Simulation summary

tetragonal P42/nmc Hf0.5Zr0.5O2 with Lu substituting 6.25% of the cation sites and charge-compensating vacancies on 1.56% of the O sites, film constrained in plane to the (001) net of the polar phase, biaxially strained by 0%, own lowest-energy orientation, alloy modeled by one Hf15Zr15Lu2O63 SQS | DFT-PBEsol (remark: the same calculation in r2SCAN+rVV10 missed its lab check; the tetragonal cell is distorted, and is tetragonal only on average) | average clamped static dielectric constant 39.2 | static relative permittivity perpendicular to the film plane, strain held fixed, 4-fold axis lying in the plane 42.3 | lowest eigenvalue of the clamped static dielectric tensor 21.8 | middle principal static relative permittivity at fixed strain 39.2 | ε_max^S (static, largest principal value) 56.5
gas-phase reaction AsH2(tBu) + H2O → AsH2(OH) + isobutane | CCSD(T)//PBE0-D3(BJ) (remark: not checked against measurements) | enthalpy of reaction at 298 K 15.4 kJ mol⁻¹
NiP (Pbca), r2SCAN structure, axes a < c < b | DFT-r2SCAN | (ρ₀λ)_a, constant mean free path 28.8 ×10⁻¹⁶ Ω m² | ρ₀λ product along b (constant mean free path approximation) 23.2 ×10⁻¹⁶ Ω m² | (ρ₀λ)_c, constant mean free path 28.1 ×10⁻¹⁶ Ω m² | ρλ product (constant mean free path, from the direction-averaged conductivity) 26.4 ×10⁻¹⁶ Ω m²
ferroelectric orthorhombic HfO2, La_Hf, chemical potentials referenced to the elemental phases | DFT-HSE06 (remark: a hybrid suits this metal reservoir poorly; not checked against measurements) | ΔHf (EF = E_VBM + Eg/2) 1.82 eV | favored charge state for the Fermi level at the gap center -1 e | E_f(q = +1, EF = E_VBM) 3.68 eV | E_f(q = 0, EF = E_VBM) 4.11 eV | E_f(q = -1, EF = E_VBM) 4.86 eV